DFT results

Q: What does r2SCAN give for the (10-17) surface of Zr5BN4 (R-3m)?
A: The work function is 3.22 eV.